First-principles data

compound, space group, case, method, remark, result
stannite CuZn2InS4, -, -, PBEsol+D3(BJ), without LO-TO splitting, top zone-centre optical mode 358 1/cm
MoCl3, R-3c, -, LDA+U+SOC, -, net spin moment 0.00 μB per atom
KZn2BO3Br2, R32, -, r2SCAN, -, atomic volume 22.4 Å^3/atom
NiRe2O8, P-3m1, "+3% (0001) biaxial strain, out-of-plane dimension fixed", rVV10, -, net spin moment 0.18 μB per atom
Ru2Ti3Al, Amm2, -, PBEsol, doubtful: it relaxed to a cell whose proportions differ from the given one's by over 8%, enthalpy of formation -0.53 eV per atom
NbSn2PtTe8, P2/m, -, HSE12s, -, theoretical VBM–CBM gap 0.00 eV
Ti2As3S, P4mm, -, HSE06, -, theoretical VBM–CBM gap 0.00 eV
BaSrZn2In2, P-3m1, -, SG4, -, enthalpy of formation -0.31 eV per atom